{"formula": "ordered Na0.5Li0.5Ga4(010) slab", "sg": "C2/m", "case": "6.3 Å thick film", "xc": "r²SCAN+D3(BJ)-ATM", "WF [eV]": 4.02}
{"formula": "CoFe", "sg": "R-3m", "xc": "LDA", "remark": "doubtful", "N(E) within ~0.4 eV of EF [states/eV per atom]": 0.653, "spin polarisation of the electronic states near the Fermi level [%]": -54.68}
{"formula": "ordered SnS1.5Se0.5", "sg": "P3m1", "case": "neutral Se_Sn (next to 3 S and 3 Se), 24-atom cell, μi = μi(pure element)", "xc": "PET-MAD-S 1.6+D3(BJ) (machine-learned potential)", "formation energy [eV]": 2.14}
{"formula": "ordered W0.5Mo0.5Se1.5Te0.5", "sg": "C2/m", "case": "nanosheet, 1L", "xc": "rev-vdW-DF2", "reciprocal of the direction-averaged inverse hole effective mass [m_0]": 0.591}